Q: What does transition-state theory on r²SCAN+rVV10 with RPBE's prefactor give for a single Zn atom adsorbed at a close-packed step of Ni(100) (remark: this method missed its lab check on barriers; the prefactor is assumed, and may be tenfold off)?
A: The interlayer mass-transport rate per path, exchange mechanism, downward, at 25 °C is 0.00014 s⁻¹, the interlayer mass-transport rate per path, exchange mechanism, downward, at 100 °C is 0.28 s⁻¹, the interlayer mass-transport rate per path, exchange mechanism, downward, at 250 °C is 1600 s⁻¹ and the interlayer mass-transport rate per path, exchange mechanism, downward, at 400 °C is 190000 s⁻¹.

Task: estimate the transition-state theory on RPBE with r²SCAN+rVV10's prefactor result for a single antimony adatom at the B-type step edge, with its triangular microfacet, on silver (111) (remark: the same calculation in r2SCAN+rVV10 missed its lab check on barriers; the prefactor is assumed, and may be tenfold off; only a scale, as the barrier is under 3 kT).
Answer: interlayer mass-transport rate per path, exchange mechanism, downward, at 25 °C 3.5e+11 s⁻¹, interlayer mass-transport rate per path, exchange mechanism, downward, at 100 °C 4.9e+11 s⁻¹, interlayer mass-transport rate per path, exchange mechanism, downward, at 250 °C 7.1e+11 s⁻¹ and interlayer mass-transport rate per path, exchange mechanism, downward, at 400 °C 8.7e+11 s⁻¹

Q: What does transition-state theory on PBEsol with r²SCAN+rVV10's prefactor give for a single Sn adatom at an A step (with a square microfacet) of Zn(0001) (remark: the same calculation in r2SCAN+rVV10 missed its lab check on barriers; the prefactor is assumed, and may be tenfold off; only a scale, as the barrier is under 3 kT)?
A: The interlayer mass-transport rate per path, exchange mechanism, downward, at 25 °C is 1.9e+12 s⁻¹, the interlayer mass-transport rate per path, exchange mechanism, downward, at 100 °C is 2e+12 s⁻¹, the interlayer mass-transport rate per path, exchange mechanism, downward, at 250 °C is 2e+12 s⁻¹ and the interlayer mass-transport rate per path, exchange mechanism, downward, at 400 °C is 2e+12 s⁻¹.

Q: What does transition-state theory on RPBE with r²SCAN+rVV10's prefactor give for a single zinc adatom at the B-type step edge, with its triangular microfacet, on gold (111) (remark: the same calculation in r2SCAN+rVV10 missed its lab check on barriers; the prefactor is assumed, and may be tenfold off; only a scale, as the barrier is under 3 kT)?
A: The interlayer mass-transport rate per path, exchange mechanism, downward, at 250 °C is 9.9e+10 s⁻¹ and the interlayer mass-transport rate per path, exchange mechanism, downward, at 400 °C is 1.9e+11 s⁻¹.

Task: estimate the transition-state theory on r²SCAN+rVV10 with PBEsol's prefactor result for a single Nb adatom at an A step (with a square microfacet) of Pd(111) (remark: this method missed its lab check on barriers; the adatom is metastable, as it's lower once it enters or rearranges the surface; the slab's magnetism may be an artefact; the prefactor is assumed, and may be tenfold off).
Answer: interlayer mass-transport rate per path, exchange mechanism, downward, at 25 °C 2.1e+07 s⁻¹, interlayer mass-transport rate per path, exchange mechanism, downward, at 100 °C 2.4e+08 s⁻¹, interlayer mass-transport rate per path, exchange mechanism, downward, at 250 °C 4e+09 s⁻¹ and interlayer mass-transport rate per path, exchange mechanism, downward, at 400 °C 1.9e+10 s⁻¹

Task: estimate the transition-state theory on PBEsol with r²SCAN+rVV10's prefactor result for a single niobium adatom at the B-type step edge, with its triangular microfacet, on copper (111) (remark: the same calculation in r2SCAN+rVV10 missed its lab check on barriers; the adatom is metastable, as it's lower once it enters or rearranges the surface; functionals disagree on its spin; the prefactor is assumed, and may be tenfold off; only a scale, as the barrier is under 3 kT).
Answer: interlayer mass-transport rate per path, exchange mechanism, downward, at 25 °C 4.1e+11 s⁻¹, interlayer mass-transport rate per path, exchange mechanism, downward, at 100 °C 5.2e+11 s⁻¹, interlayer mass-transport rate per path, exchange mechanism, downward, at 250 °C 6.8e+11 s⁻¹ and interlayer mass-transport rate per path, exchange mechanism, downward, at 400 °C 7.9e+11 s⁻¹

Q: What does transition-state theory on r²SCAN+rVV10 give for a single Fe adatom at an A step (with a square microfacet) of Ir(111) (remark: this method missed its lab check on barriers; the prefactor is assumed, and may be tenfold off)?
A: The interlayer mass-transport rate per path, exchange mechanism, downward, at 25 °C is 0.010 s⁻¹, the interlayer mass-transport rate per path, exchange mechanism, downward, at 100 °C is 8.1 s⁻¹, the interlayer mass-transport rate per path, exchange mechanism, downward, at 250 °C is 17000 s⁻¹ and the interlayer mass-transport rate per path, exchange mechanism, downward, at 400 °C is 1.2e+06 s⁻¹.

Q: What does transition-state theory on RPBE with PBEsol's prefactor give for a single Fe atom adsorbed at a close-packed step of Nb(110) (remark: the same calculation in r2SCAN+rVV10 missed its lab check on barriers; the adatom is metastable, as it's lower once it enters or rearranges the surface; the slab's magnetism may be an artefact; the prefactor is assumed, and may be tenfold off)?
A: The interlayer mass-transport rate per path, exchange mechanism, downward, at 25 °C is 2.1e+06 s⁻¹, the interlayer mass-transport rate per path, exchange mechanism, downward, at 100 °C is 3.3e+07 s⁻¹, the interlayer mass-transport rate per path, exchange mechanism, downward, at 250 °C is 7.7e+08 s⁻¹ and the interlayer mass-transport rate per path, exchange mechanism, downward, at 400 °C is 4.4e+09 s⁻¹.

Q: What does transition-state theory on r²SCAN+rVV10 give for a single Al atom adsorbed at a close-packed step of Pt(100) (remark: this method missed its lab check on barriers; the program warned about an electronic state; the prefactor is assumed, and may be tenfold off)?
A: The interlayer mass-transport rate per path, exchange mechanism, downward, at 25 °C is 1200 s⁻¹, the interlayer mass-transport rate per path, exchange mechanism, downward, at 100 °C is 110000 s⁻¹, the interlayer mass-transport rate per path, exchange mechanism, downward, at 250 °C is 2e+07 s⁻¹ and the interlayer mass-transport rate per path, exchange mechanism, downward, at 400 °C is 3.7e+08 s⁻¹.

Task: estimate the transition-state theory on RPBE with PBEsol's prefactor result for a single Mn adatom at an A step (with a square microfacet) of Rh(111) (remark: the same calculation in r2SCAN+rVV10 missed its lab check on barriers; the prefactor is assumed, and may be tenfold off).
Answer: interlayer mass-transport rate per path, exchange mechanism, downward, at 25 °C 400 s⁻¹, interlayer mass-transport rate per path, exchange mechanism, downward, at 100 °C 37000 s⁻¹, interlayer mass-transport rate per path, exchange mechanism, downward, at 250 °C 6.2e+06 s⁻¹ and interlayer mass-transport rate per path, exchange mechanism, downward, at 400 °C 1.1e+08 s⁻¹

Q: What does transition-state theory on RPBE give for a single Fe adatom at an A step (with a square microfacet) of Co(0001) (remark: the same calculation in r2SCAN+rVV10 missed its lab check on barriers; the prefactor is assumed, and may be tenfold off)?
A: The interlayer mass-transport rate per path, exchange mechanism, downward, at 25 °C is 390000 s⁻¹, the interlayer mass-transport rate per path, exchange mechanism, downward, at 100 °C is 9e+06 s⁻¹, the interlayer mass-transport rate per path, exchange mechanism, downward, at 250 °C is 3.2e+08 s⁻¹ and the interlayer mass-transport rate per path, exchange mechanism, downward, at 400 °C is 2.3e+09 s⁻¹.

Q: What does transition-state theory on PBEsol with r²SCAN+rVV10's prefactor give for a single Al adatom at an A step (with a square microfacet) of Mg(0001) (remark: the same calculation in r2SCAN+rVV10 missed its lab check on barriers; the adatom is metastable, as it's lower once it enters or rearranges the surface; the prefactor is assumed, and may be tenfold off)?
A: The interlayer mass-transport rate per path, exchange mechanism, downward, at 25 °C is 4.6e+10 s⁻¹ and the interlayer mass-transport rate per path, exchange mechanism, downward, at 100 °C is 1e+11 s⁻¹.

Q: What does transition-state theory on PBEsol give for a single tungsten adatom at the B-type step edge, with its triangular microfacet, on ruthenium (0001) (remark: the same calculation in r2SCAN+rVV10 missed its lab check on barriers; the adatom is metastable, as it's lower once it enters or rearranges the surface; the prefactor is assumed, and may be tenfold off)?
A: The interlayer mass-transport rate per path, exchange mechanism, downward, at 25 °C is 3600 s⁻¹, the interlayer mass-transport rate per path, exchange mechanism, downward, at 100 °C is 210000 s⁻¹, the interlayer mass-transport rate per path, exchange mechanism, downward, at 250 °C is 2.2e+07 s⁻¹ and the interlayer mass-transport rate per path, exchange mechanism, downward, at 400 °C is 3e+08 s⁻¹.